MACE-MPA-0 (machine-learned potential) predicts that MgMnIrPt (space group F4̄3m) (remark: not the ground state) has a formation energy from the elements of -0.42 eV per atom.